First-principles data

compound; system; method; remark; segregation energy from a substitutional site in bulk CuAl2 (negative if bound) (most stable site) [eV]
Mo substituting for Cu at the (211) twin boundary in θ-CuAl2; one solute atom per 0.74 nm²; RPBE; not checked against measurements; -0.63